Tl₄PoO (P2₁/m, #11) was studied in r2SCAN+rVV10, where its Tl 6s orbital occupancy per atom equals 1.7, its normalized first moment of the occupied Tl 6s projected density of states about EF equals -5.03 eV, its Tl 6p orbital occupancy per atom equals 1.0, its normalized first moment of the occupied Tl 6p projected density of states about EF equals -2.90 eV, its Po 6p orbital occupancy per atom equals 4.2 and its normalized first moment of the occupied Po 6p projected density of states about EF equals -1.69 eV.
Within r2SCAN meta-GGA, NiRh2Pd2 (P-3m1) is found to have a magnitude of CQ(Pd) of 66.6 MHz and a maximum palladium nuclear quadrupole resonance (NQR) frequency of 20.0 MHz.
Within r2SCAN+U, Cu₂Cr₂O₇ (Fdd2, #43) is found to have a Cu 3d orbital occupancy per atom of 9.2, a normalized first moment of the occupied Cu 3d projected density of states about the VBM of -3.85 eV, a Cr 3d orbital occupancy per atom of 3.9, a normalized first moment of the occupied Cr 3d projected density of states about the VBM of -4.71 eV, an O 2p orbital occupancy per atom of 4.8 and a normalized first moment of the occupied O 2p projected density of states about the VBM of -4.17 eV.
Within r2SCAN meta-GGA, FeCo₃Ge (Cmcm, #63) is found to have a Fe–Co nearest-neighbor distance of 2.44 Å and a Co–Ge nearest-neighbor distance of 2.45 Å.
PdTi₂S₄ (Fd-3m, #227) was studied in r2SCAN meta-GGA, where its plasma energy equals 1.35 eV, its root-mean-square Fermi velocity equals 2.44 ×10⁵ m/s and its product of resistivity and mean free path equals 70.7 ×10⁻¹⁶ Ω m².
Sr₁₂Ag₆Al (Im-3, #204) was studied in r2SCAN meta-GGA, where its zz component of the Al electric-field-gradient tensor in its principal axis system equals 0.00 ×10²¹ V/m².
Within r2SCAN meta-GGA, SrLaCuSi₃ (Fmmm, #69) is found to have an optical reflectivity R at 450 nm of 41 %, an optical reflectivity R at 550 nm of 44 %, an optical reflectivity R at 633 nm of 43 % and an optical reflectivity R at 650 nm of 43 %.
Within r2SCAN meta-GGA, Ca4InGa3 (Pmm2) is found to have an elastic constant C11 of 39.5 GPa, an elastic constant C12 of 28.3 GPa, an elastic constant C13 of 24.9 GPa, an elastic constant C22 of 89.8 GPa, an elastic constant C23 of 22.8 GPa and an elastic constant C33 of 82.3 GPa.